the vanadium gallium carbide V5Ga2C3 [R-3m, #166] was studied in r²SCAN with the coupling to phonons, where its r2SCAN electronic specific heat coefficient γ, including any spin-orbit correction equals 14.17 mJ/(mol K²).

the chromium osmium carbide Cr2Os7C [P-6m2, #187] was studied in HSE06, where its computed band gap equals 0.00 eV.

Within r²SCAN+rVV10, Cu3Ti-type SnCu3 is found to have a formation energy from the elements of 0.01 eV atom⁻¹. In the lab, it shows a formation enthalpy of -32.8 kJ/mol (orthorhombic Cu3Ti type).

BF15C2Se(01-1) surface [P1, #1] was studied in r²SCAN+D4, where its surface energy equals 0.05 J m⁻².

Within BEEF-vdW against the same mixture relaxed again, CaTb3Sc4Te8 [R-3m] (compare: mixture) is found to have a formation energy from competing phases (BEEF-vdW) of 67 meV/atom.

Within Meep, on r²SCAN with the gap of HSE06, Y2Gd2HO4TeF [I-4m2, #119] (gap: HSE06, wavelength: 193, period: 100, width: 30, height: 150) is found to have an ER of the wire-grid polarizer (WGP) at 193 nm of 36.9 dB and a WGP transmittance at 193 nm of 27 %.

Ag3Ga3W2O12 [Ia-3d] was studied in r²SCAN+U, where its computed minimum direct band gap equals 1.87 eV.

Within r²SCAN, Sc4Rh7As6 [Im-3m] is found to have a shear modulus of 67 GPa and an elastic modulus (E) of 178 GPa.

Within r²SCAN+rVV10, the (11-21) surface of BeGaAsTe [P3m1] is found to have a surface energy of 0.77 J m⁻².

Within r²SCAN, Ti2Mg6ScLiC [P3m1, #156] is found to have a volumetric mass density of 2.33 g/cm^3, an energy relative to the most stable decomposition products of 47 meV/atom, a cohesive energy per atom of 3.17 eV atom⁻¹ and a N(EF) of 0.54 per eV per atom.

AlAgTeSe [I212121, #24] was studied in r²SCAN+rVV10, where its formation energy from the elements equals -0.54 eV atom⁻¹.

Heusler GaFeCo2 was studied in r²SCAN, for the best-conducting or the mean polarisation, where its energy of the lowest-lying plasmon mode for the most conducting or the mean polarization equals 1.14 eV.